triclinic CaFeV(P₂O₇)₂ [P1] by r2SCAN+U -> V_zz(Ca) 4.22 ×10²¹ V/m², η_Q(Ca) 0.73, magnitude of e²qQ/h at the Ca site 4.16 MHz, maximum calcium nuclear quadrupole resonance (NQR) frequency 0.842 MHz, V_zz(Fe) -2.30 ×10²¹ V/m², η_Q(Fe) 0.74